Calculated properties

[HSE06] RbErS2 [#166], valence-band holes: Seebeck coefficient at 300 K (doping 1e+18 per cm³) = 564 μV/K, Seebeck coefficient at 300 K (doping 1e+19 per cm³) = 367 μV/K, Seebeck coefficient at 300 K (doping 1e+20 per cm³) = 182 μV/K, Seebeck coefficient at 300 K (doping 1e+21 per cm³) = 41 μV/K
[r2SCAN] AgScSe2 [#19]: band gap's slope at 300 K = -0.20 meV/K, band gap's zero point shift = -70 meV, band gap's shift at 300 K = -104 meV, band gap's change from 0 to 300 K = -34 meV, mean electronic permittivity = 9.60